Simulation summary

FeCo2Ni3 [P4mm], (110) surface, 6.9 Å film / DFT-PBEsol / density of states within about 0.2 eV of the Fermi level 1.238 states/eV per atom / spin polarisation near the Fermi level -71.57 % / largest spin moment on one atom 2.907 μB
anticotunnite Rb₂S (010) surface, film thickness 10.1 Å / RPBE / electron affinity 1.3 eV